First-principles data

MACE-MPA-0 (machine-learned potential) run on Ga₄SnO₈ (C2/m, No. 12), +4.5% biaxial strain parallel to (100), zero out-of-plane strain finished: energy relative to the unstrained cell = 52.41 meV/atom, mean in-plane stress, positive in tension = 14.09 GPa